* RuO3(OH)(a) → RuO4(a) + H(a) on the Ru(10-11) facet: harmonic transition-state theory on r2SCAN+rVV10//rev-vdW-DF2 (remark: the same calculation in rev-vdW-DF2 missed its lab check on barriers; a bond is so stretched that an adsorbate may be little more than its pieces; the barrier may be far too high, as the path may not begin at the reactant's lowest pose) log10 of the rate constant of the forward reaction in s⁻¹ at 200 °C 1.2, log10 of the rate constant of the forward reaction in s⁻¹ at 300 °C 3.3, log10 of the rate constant of the forward reaction in s⁻¹ at 400 °C 4.7
* surface step CH3OH* → CH3* + OH* on Ir (111) precovered by 1.9 (Cp) per nm², supercell area of 1.61 nm²: harmonic transition-state theory on rev-vdW-DF2 (remark: this method missed its lab check on clean surfaces' barriers; the layer has a lower arrangement that the search missed) log10 of the rate constant of the forward reaction in s⁻¹ at 200 °C -7.0, log10 of the rate constant of the forward reaction in s⁻¹ at 300 °C -3.7, log10 of the rate constant of the forward reaction in s⁻¹ at 400 °C -1.4, log10 of the site-normalized backward rate constant in s⁻¹ at unit coverages, 300 °C -4.7, log10 of the reactive sticking probability at 300 °C, assuming no blocking by the layer -14.5
* reaction Al(Me-amd)(C2H5)2* → Al(Me-amd)(C2H5)* + C2H5* on Al/Cu-terminated η2-CuAl(001) (axes b < c < a), Me-amd: N,N'-dimethylacetamidinate: harmonic transition-state theory on r2SCAN+rVV10//rev-vdW-DF2 (remark: the same calculation in rev-vdW-DF2 missed its lab check on barriers; no saddle was found on the path) log10 of the rate constant of the forward reaction in s⁻¹ at 200 °C 12.1, log10 of the rate constant of the forward reaction in s⁻¹ at 300 °C 12.6, log10 of the rate constant of the forward reaction in s⁻¹ at 400 °C 12.9, log10 of the site-normalized backward rate constant in s⁻¹ at unit coverages, 300 °C 3.2, log10 of the reactive sticking coefficient at 300 °C 0.0
* reaction MoCp(CO)2(NO)* + H* → Mo(CO)2(NO)* + CpH* on Mo(111): harmonic transition-state theory on RPBE//rev-vdW-DF2 (remark: an adsorbate's ring lies on the surface, and has nearly left its metal; the saddle is only one stage's, and another may be higher; DFT didn't follow the whole path) log10(k_f/s⁻¹) at 200 °C, per site at unit coverages -5.0, log10(k_f/s⁻¹) at 300 °C, per site at unit coverages -1.8, log10(k_f/s⁻¹) at 400 °C, per site at unit coverages 0.4
* reaction of adsorbed PtF with adsorbed H to give adsorbed Pt and adsorbed HF on the (111) surface of platinum: harmonic transition-state theory on optB88-vdW//rev-vdW-DF2 (remark: the same calculation in rev-vdW-DF2 missed its lab check on barriers; the saddle is only one stage's, and another may be higher; DFT didn't follow the whole path) log10(k_f/s⁻¹) at 200 °C, per site at unit coverages 7.4, log10(k_f/s⁻¹) at 300 °C, per site at unit coverages 8.2, log10(k_f/s⁻¹) at 400 °C, per site at unit coverages 8.8, log10 of the site-normalized backward rate constant in s⁻¹ at unit coverages, 300 °C 10.5
* Ni(tmeda)Cl2* + AlH2* → Ni(tmeda)Cl* + AlH2Cl* on Al-terminated Ni2Al3(10-11), tmeda: tetramethylethylenediamine: harmonic transition-state theory on RPBE//rev-vdW-DF2 (remark: a lower path, on which other bonds change too, may exist) log10(k_f/s⁻¹) at 200 °C, per site at unit coverages 6.4, log10(k_f/s⁻¹) at 300 °C, per site at unit coverages 7.6, log10(k_f/s⁻¹) at 400 °C, per site at unit coverages 8.4, log10 of the site-normalized backward rate constant in s⁻¹ at unit coverages, 300 °C 1.0
* surface decomposition of Al(C2H5)3Cl* to Al(C2H5)3* + Cl* on the Al termination of NiAl(100): harmonic transition-state theory on rev-vdW-DF2 (remark: this method missed its lab check on barriers) log10 of the rate constant of the forward reaction in s⁻¹ at 200 °C 7.0, log10 of the rate constant of the forward reaction in s⁻¹ at 300 °C 8.2, log10 of the rate constant of the forward reaction in s⁻¹ at 400 °C 8.9, log10 of the site-normalized backward rate constant in s⁻¹ at unit coverages, 300 °C 7.1
* cyclo[CH2CH2CH2CH2CH2CH2CH2CH2]* + * → cyclo[CH2CH2CH2CH2CH2CH2CH2CH]* + H* over Rh(100): harmonic transition-state theory on r2SCAN+rVV10//rev-vdW-DF2 (remark: the same calculation in rev-vdW-DF2 missed its lab check on barriers) log10 of the rate constant of the forward reaction in s⁻¹ at 200 °C 9.7, log10 of the rate constant of the forward reaction in s⁻¹ at 300 °C 10.3, log10 of the rate constant of the forward reaction in s⁻¹ at 400 °C 10.7, log10 of the site-normalized backward rate constant in s⁻¹ at unit coverages, 300 °C 8.2, log10 of the reactive sticking coefficient at 300 °C 0.0